First-principles data

According to HSE06 hybrid DFT, H_{F} (next to 2 Ni and 1 Zn) in SrNi₂ZnF₈ (Cmmm) (1 in every 32 substituted) has a lattice constant a of 6.819 Å, a lattice constant b of 7.138 Å, a lattice constant c of 6.530 Å, a mean distance from the doped site to its 3 nearest neighbours of 1.845 Å and a change in volume per atom of 0.090 %.